Task: estimate the GGA-PBEsol result for alpha-molybdenum trioxide (remark: doubtful: it includes the strain energy of another functional's geometry).
Answer: total-energy difference E − E_P21/m -0.07 meV/atom